Mn2CoCuZn4 (Pmmm) / PBEsol+DMFT / calculated band gap 0.00 eV
Mg2ZnO3 (010) (Cmmm), 12.7 Å thick film / N12-SX / ionization potential 4.96 eV
Ba2Hf3O8 (C2/m) / DFT-PBEsol / volume 16.0 Å³ per atom
Sc8Te (P-62m), neutral interstitial B atom (B_i), supercell of 27 atoms / DFT-PBEsol / density of states within about 0.4 eV of the Fermi level 1.169 states/eV per atom
SrIr2As2 (I4/mmm), As-site Sn (SnAs), 1 out of 10 / hybrid DFT (HSE06) / density of states within about 0.4 eV of the Fermi level 0.317 states/eV per atom
BaCuAs (I41md) / optPBE-vdW (remark: doubtful: the gap is so narrow that the bands may be crossed or inverted) / calculated band gap 0.08 eV
MgY3Pd2CuAl2 (110) (Amm2), 7.5 Å thick film / HSEsol / density of states within about 0.2 eV of the Fermi level 0.487 states/eV per atom
Al12Si (001) (Im-3), 11.4 Å thick film / DFT (r2SCAN) / mean distance to the nearest neighbour 2.708 Å / distance between the film's outermost nuclei 10.23 Å / shortest distance between two atoms 2.643 Å
Hf2PtAl2 (P4/mbm), neutral Al vacancy (VAl), vs. pure elements, 40 atoms/cell / DFT-PBEsol / defect formation energy 2.50 eV
BaRhIrSn2 (I-4m2), K substituting for Ba, 1 in 5 / hybrid DFT (HSE06) / density of states within about 0.4 eV of the Fermi level 0.265 states/eV per atom
Ca2MgS3 (10-10) (P-3m1), 10.1 Å thick film / HISS / ionization potential 6.08 eV
W2S2TeSe (Imm2) / rev-vdW-DF2 (remark: doubtful: the gap is so narrow that the bands may be inverted) / mean electron mass 0.43 electron masses
CuGaAl (P4/nmm), (100) surface, 22.4 Å film / DFT (r2SCAN) / work function 4.57 eV
Sr2ZnSb2 (Ibam), Sb-site Ge (GeSb), 1 out of 12 / N12 (remark: doubtful: it includes the strain energy of another functional's geometry) / substitution energy 1.25 eV
Y2AuZn7 (C222), Zn-site In (InZn) (site 2 of 5), 1 out of 21 / HISS / density of states within about 0.4 eV of the Fermi level 0.406 states/eV per atom
Sc3InN4 (C2/c) / DFT-PBEsol / volume 11.5 Å³ per atom
ZnAlPS (R3m) / DFT-PBEsol / volume 19.8 Å³ per atom
Ti2GaC (R-3m) / hybrid DFT (HSE06) / calculated band gap 0.00 eV
potassium uranate (001) (I4/mmm), 6.6 Å thick film / HSEsol / ionization potential 4.79 eV
MgLa2 (100) (Cmcm), 7.6 Å thick film / v2-sregTM / density of states within about 0.2 eV of the Fermi level 1.249 states/eV per atom
Sn3Te (110) (P4/mmm), 12.3 Å thick film / hybrid DFT (HSE06) (remark: doubtful: it includes the strain energy of another functional's geometry) / surface energy 0.28 J/m²
YRhPtSi2 (P4/nmm), neutral Pt-on-Y antisite, 40-atom cell, from the pure elements / SG4 (remark: doubtful: it includes the strain energy of another functional's geometry) / defect formation energy 3.98 eV
W6PCl17 (Imm2), neutral Cl vacancy (site 6 of 8), 24-atom cell / DFT-PBEsol / net spin moment of the cell 1 μB / largest spin moment on one atom 0.771 μB
InGa2Al2Sb5 (010) (Cm), 4.4 Å thick film / r2SCAN+SOC (remark: doubtful: it includes the strain energy of another functional's geometry) / surface energy 0.46 J/m²